Computed values

## SnCaK2Te4 [No. 121]
HSE results
computed band gap: 1.76 eV

## K4HgP2 [R-3m]
HSE results
computed band gap: 1.69 eV

## strontium lutetium oxide (SrLu2O4) [No. 63]
HSE results
computed band gap: 4.73 eV

## ZrZnLu2O6 [No. 36]
HSE results
computed band gap: 5.28 eV